DFT results

r²SCAN predicts that tantalum carbide (TaC) (space group Fm3̄m) (tensile axis ∥ [110], all other σij = 0) has a volume change at 1% tensile strain of 0.5 %, a volume change at 2.5% tensile strain of 1.3 %, a volume change at 5% tensile strain of 2.6 % and a volume change at 7.5% tensile strain of 3.9 %.